Computed values

A neutral Hg-on-Cd antisite (site 2 of 2) in Cd2HgS3 (P3m1) (under -1% of biaxial strain in the (0001) plane ({111} on the underlying cubic axes), 24-atom cell, from the pure elements) was studied in PET-OMat-S (machine-learned potential), where its E_f equals 1.06 eV. SrPbHf2Si6O18 (P312) was studied in r2SCAN, where its reciprocal of the direction-averaged inverse hole effective mass equals 1.940 m₀ and its enthalpy of mixing ΔH_mix from the P-6c2 end members PbHfSi3O9 and SrHfSi3O9 equals -0.108 meV atom⁻¹. Sn substituting for Nb in Hf5NbC6 (P-3m1) (1 in 4) was studied in PBEsol, where its energy of substitution equals 5.43 eV. Within PBE, the (100) surface of HfTiN (Pmn21) (7.9 Å film) is found to have a near-Fermi-level density of states (DOS, window half-width ≈ 0.2 eV) of 0.847 states/eV per atom.